First-principles data

* AlH2Cl* → AlHCl* + H* on the Al-terminated RuAl(100) surface: harmonic transition-state theory on RPBE//rev-vdW-DF2 log10 of the forward rate constant in s⁻¹ (200 °C) 3.5, log10 of the forward rate constant in s⁻¹ (300 °C) 5.2, log10 of the forward rate constant in s⁻¹ (400 °C) 6.4, log10 of the backward rate constant in s⁻¹ (300 °C, per site at unit coverages) 9.3, log10 of the reaction probability per collision from the gas (300 °C) 0.0
* reaction Al(CH3)2Cl* → Al(CH3)2* + Cl* on Al-terminated γ-TiAl(110) precovered with 8.8 Cl per nm², 1.37 nm² cell: harmonic transition-state theory on rev-vdW-DF2 (remark: this method missed its lab check on clean surfaces' barriers; the surface itself rearranges; the layer rearranges into a lower form than its reference; an adsorbed state may be short-lived; the barrier may be far too high, as the path may not begin at the reactant's lowest pose; counts from the reactant's rearranged layer; the search may have missed a lower arrangement of the layer; may include a further rebuilding of the surface; the layer is metastable; getting through the layer probably has a higher barrier; may be too fast, as any rise to the separated fragments isn't counted) log10 of the forward rate constant in s⁻¹ (200 °C) -2.4, log10 of the forward rate constant in s⁻¹ (300 °C) -0.3, log10 of the forward rate constant in s⁻¹ (400 °C) 1.2
* CH3CH(CH2)CH3 ligand loss from adsorbed Al(CH3CH(CH2)CH3)(acac) giving surface-bound Al(acac) and CH3CH(CH2)CH3 species on NiAl(110) (Al/Ni-terminated), acac: acetylacetonate: harmonic transition-state theory on RPBE//rev-vdW-DF2 log10 of the forward rate constant in s⁻¹ (200 °C) 5.5, log10 of the forward rate constant in s⁻¹ (300 °C) 6.7, log10 of the forward rate constant in s⁻¹ (400 °C) 7.7, log10 of the backward rate constant in s⁻¹ (300 °C, per site at unit coverages) 11.2
* surface reaction Al(CH3CH(CH2)CH3)Cl2(ads) → AlCl2(ads) + CH3CH(CH2)CH3(ads) on IrAl(110), Al/Ir-terminated: harmonic transition-state theory on rev-vdW-DF2 (remark: this method missed its lab check on barriers; an earlier saddle may be higher) log10 of the forward rate constant in s⁻¹ (200 °C) 11.8, log10 of the forward rate constant in s⁻¹ (300 °C) 11.9, log10 of the forward rate constant in s⁻¹ (400 °C) 12.0, log10 of the backward rate constant in s⁻¹ (300 °C, per site at unit coverages) 9.6, log10 of the reaction probability per collision from the gas (300 °C) 0.0
* the reaction NH2N* → NH2* + N* on Cu(111): harmonic transition-state theory on r²SCAN+rVV10//rev-vdW-DF2 (remark: the same calculation in rev-vdW-DF2 missed its lab check on barriers) log10 of the forward rate constant in s⁻¹ (200 °C) -0.3, log10 of the forward rate constant in s⁻¹ (300 °C) 2.0, log10 of the forward rate constant in s⁻¹ (400 °C) 3.6, log10 of the backward rate constant in s⁻¹ (300 °C, per site at unit coverages) 0.6
* reaction MoO2Cl2* + Si* → MoO2Cl* + SiCl* on Si-terminated tetragonal MoSi2(112) precovered with 16.9 Si per nm², 1.24 nm² cell: harmonic transition-state theory on optB88-vdW//rev-vdW-DF2 (remark: the same calculation in rev-vdW-DF2 missed its lab check on clean surfaces' barriers; the surface itself rearranges; the layer rearranges into a lower form than its reference; the layer has a lower arrangement that the search missed; the barrier may be too low, as DFT didn't follow the whole path; DFT didn't follow the whole path; may be too fast, as any rise to the separated fragments isn't counted) log10 of the forward rate constant in s⁻¹ (200 °C, per site at unit coverages) 8.9, log10 of the forward rate constant in s⁻¹ (300 °C, per site at unit coverages) 9.4, log10 of the forward rate constant in s⁻¹ (400 °C, per site at unit coverages) 9.7
* reaction Al(CH2CHCH2)(N(CH3)2)2* → Al(N(CH3)2)2* + CH2CHCH2* on Al/Rh-terminated RhAl(110): harmonic transition-state theory on rev-vdW-DF2 (remark: this method missed its lab check on barriers) log10 of the forward rate constant in s⁻¹ (200 °C) 6.2, log10 of the forward rate constant in s⁻¹ (300 °C) 7.5, log10 of the forward rate constant in s⁻¹ (400 °C) 8.4, log10 of the backward rate constant in s⁻¹ (300 °C, per site at unit coverages) 3.2, log10 of the reaction probability per collision from the gas (300 °C) 0.0
* the reaction Ta((CH3)3CN)(N(CH3)2)2(NH2)* → Ta((CH3)3CN)(HN(CH3)2)(N(CH3)2)(NH)* on N-terminated ε-TaN(10-11): harmonic transition-state theory on rev-vdW-DF2 (remark: this method missed its lab check on barriers) log10 of the forward rate constant in s⁻¹ (200 °C) 6.7, log10 of the forward rate constant in s⁻¹ (300 °C) 8.1, log10 of the forward rate constant in s⁻¹ (400 °C) 9.0, log10 of the backward rate constant in s⁻¹ (300 °C) 3.7